## (011)-oriented orthorhombic In5Mg6Sn surface in Immm, terminated by half a plane of Sn, with Mg beneath
DFT (r2SCAN) results
work function Φ: 3.84 eV

## trigonal Pb5S8Sb2 in P-3m1
r2SCAN+rVV10 results
vertical distance between the top and bottom atoms of a layer: 23.79 Å
single-layer strain on separation from the parent crystal: 0.0 %
d_interlayer (bulk): 26.49 Å
d_min (interlayer, atom to atom): 3.59 Å

## alpha-quartz SiO2 in P3221, Hf on Si's site next to a vacancy of O
DFT (r2SCAN) results
remark: Hf_Si–v_O(+2) may not be converged
metastable E(1+/2+) - E_VBM: 3.01 eV

## orthorhombic strontium orthogermanate (Sr2GeO4) in Pna2_1, fluorine at the oxygen position, site 4a at 0.14 0.33 0.61, in the growth that favours it most
r2SCAN with HSE06 band edges results
ΔE_f(q = +1) with the Fermi energy at the VBM: -2.18 eV
ΔE_f(q = 0) with the Fermi energy at the VBM: 2.27 eV
ΔE_f(q = -1) with the Fermi energy at the VBM: 5.48 eV

## cubic MgS4Zn3 in P-43m, nitrogen at the sulfur position
r2SCAN with HSE06 band edges results
emission FWHM at 300 K for electron capture in charge state 0: 0.40 eV

## Tb3CuSiSe7 in P63, Tb on Cu's site
hybrid DFT (HSE06) results
remark: 4f levels left out
E(1+/2+) - E_VBM: 2.05 eV
E_CBM - E(1+/2+): 0.31 eV

## (001)-oriented tetragonal Cd2CuGaTe4 surface in I-42m, terminated by half a plane of Cd, with 2 Te beneath, from the bulk band edges
r2SCAN+rVV10 results
ionization potential (IP): 4.74 eV

## (010)-oriented monoclinic CuO6RhSr3 surface in C2/c, Sr2O2-terminated, with Sr beneath
DFT (r2SCAN) results
specific surface energy: 1.07 J/m^2

## cubic CCo3Zn in Pm-3m, neutral carbon-site vacancy, C-rich
DFT (r2SCAN) results
formation energy of the unrelaxed defect: 0.25 eV
change in net magnetisation: 4.2 Bohr magnetons

## 4H-silicon carbide in P6_3mc, gallium–silicon complex (Ga_Si–Si_C)
hybrid DFT (HSE06) results
remark: Ga_Si–Si_C can rearrange into a lower defect
binding energy for Fermi energy at mid-gap (energy released on pairing): -0.21 eV
binding energy for Fermi energy at the conduction band edge (energy released on pairing): -0.21 eV
binding energy for neutral pair from neutral constituents (energy released on pairing): 0.98 eV

## Tl2PbGeS4 in P21/c, (30-2) surface, ending in S (out of TlPbGeS3) over half a plane of TlS, Tl0.5Pb0.5Ge0.5S0.5 (out of TlPbGeS3), Tl0.5Pb0.5Ge0.5S2.5 (out of TlPbGeS3), half a plane of TlS, TlS, TlPbGeS2 (out of TlPbGeS3) and TlPbGeS3, from the bulk band edges
hybrid DFT (HSE06) results
ionization potential (IP): 5.79 eV

## silicon (Si), diffusion of interstitial fluorine, 1+ charge state
hybrid DFT (HSE06) results
remark: At the lowest form or the saddle a carrier is only weakly bound, and spreads over much of the supercell; not checked against measurements
E_m (3D): 2.03 eV

## LaBi3Te6 in P21/m, La vacancy
r2SCAN+rVV10 with HSE06 band edges results
remark: further charges may be stable
no-phonon line energy for electron trapping by the defect in charge state -1: 0.63 eV
Franck–Condon relaxation energy on electron trapping by the -1 charge state: 0.56 eV
⟨ħω⟩ (e⁻ capture, initial q = -1): 11 meV
Huang–Rhys factor (lower bound) for electron capture in the -1 charge state: 50.0
classical CC-diagram barrier to nonradiative electron trapping by a defect of charge -1: 0.00 eV

## (100)-oriented tetragonal AgKSe surface in P4/nmm, terminated by half a plane of AgKSe, with AgKSe beneath
r2SCAN+rVV10 results
specific surface energy: 0.58 J/m^2

## BaNiO2 in Cmcm, N on O's site, in the growth that favours it most
r2SCAN with HSE06 band edges results
ΔE_f(q = +1) with the Fermi energy at the VBM: 2.76 eV
ΔE_f(q = 0) with the Fermi energy at the VBM: 1.89 eV
ΔE_f(q = -1) with the Fermi energy at the VBM: 3.49 eV

## (001)-oriented orthorhombic Ba4SSe2Te surface in Imma, Ba2TeSe-terminated, with Ba2SeS beneath, from the bulk band edges
r2SCAN+rVV10 results
ionization potential (IP): 4.87 eV

## antifluorite magnesium germanide, lithium at the magnesium position, in the growth that favours it most
r2SCAN with HSE06 band edges results
ΔE_f(q = 0) with the Fermi energy at the VBM: 0.29 eV
ΔE_f(q = -1) with the Fermi energy at the VBM: 0.31 eV

## (100)-oriented tetragonal Ca2FeGe4Ni3 surface in P-4m2, CaFeNiGe2-terminated, with CaNi2Ge2 beneath
DFT (r2SCAN) results
work function Φ: 3.99 eV

## m-hafnium oxide, zirconium–oxygen complex (Zr_Hf–O_i)
hybrid DFT (HSE06) results
M_tot (q = +2): 0 Bohr magnetons
M_tot (q = 0): 0 Bohr magnetons
M_tot (q = -2): 0 Bohr magnetons

## tetragonal Cd2HgMgS4 in I-42m, lanthanum at the mercury position
DD-RSH-CAM results
E(0/1+) - E_VBM: 2.77 eV
E_CBM - E(0/1+): 0.03 eV

## ScxMo1−xN (x = 0.875) in Fm-3m, configurationally random alloy
DFT (r2SCAN) results
average magnitude of the local Mo spin moment (atomic spheres): 0.91 Bohr magnetons

## (11-20)-oriented rhombohedral LaMoN3 surface in R3c, terminated by half a plane of N, with half a plane of N and N beneath, from the bulk band edges
DFT (r2SCAN) results
electron affinity χ: 3.91 eV

## CdSb-type zinc monoarsenide, tellurium at the arsenic position
r2SCAN with HSE06 band edges results
remark: further charges may be stable
E(1-/1+) - E_VBM: 0.80 eV
E_CBM - E(1-/1+): 0.10 eV

## V0.25Ga1.75O3 in R-3c, random alloy
r2SCAN+U results
average volume per atom: 9.7 Å^3/atom

## pseudowollastonite-type BaGeO3 in C2/c, self-trapped electron
DFT (r2SCAN) results
self-trapping energy: 0.33 eV
energy level below the conduction band minimum: 2.53 eV
distortion energy E_dist: 2.20 eV

## tetragonal B4C3Ni4Y3 in I4/mmm, neutral boron-site vacancy, site 4e at 0 0 0.14, B-rich
DFT (r2SCAN) results
formation energy of the unrelaxed defect: 3.15 eV

## In7Se10 in R32, (11-20) surface, ending in 2 Se over 2 In, from the bulk band edges
r2SCAN+rVV10 results
ionization potential (IP): 6.31 eV

## orthorhombic Ba5SSe4 in Immm, antisite selenium on the sulfur sublattice, in the growth that favours it most
r2SCAN+rVV10 with HSE06 band edges results
remark: Its formation energy is below zero at every Fermi level, so either the crystal takes up this defect in bulk, or a competing phase that would limit it isn't listed
defect formation energy with E_F halfway between the VBM and CBM: -0.16 eV

## tetragonal Br4CuLi2Na in I-42m, magnesium at the lithium position
r2SCAN+rVV10 with HSE06 band edges results
luminescence band width at 300 K for capture of a hole by the defect with charge 0: 0.73 eV

## (100)-oriented tetragonal Ga3Ir surface in P4_2/mnm, terminated by 2 Ga, with 2 Ga and Ir beneath, from the bulk band edges
DFT (r2SCAN) results
ionization potential (IP): 4.51 eV

## CaFe3Ti4O12 in Im-3, neutral Ca vacancy, Ca-rich
r2SCAN+U results
change in net magnetisation: 2 Bohr magnetons

## (001)-oriented triclinic HO8P2RbZn2 surface in P-1, H-terminated, with O and PO beneath, from the bulk band edges
hybrid DFT (HSE06) results
ionization potential (IP): 7.15 eV